DFT results

monoclinic PdTiHfZrSi4 (space group Pm), superlattice, 1/1 stacking
functional: PBEsol
average bond length from Ti to its 7 closest atoms: 2.623 Å
average bond length from Hf to its 7 closest atoms: 2.755 Å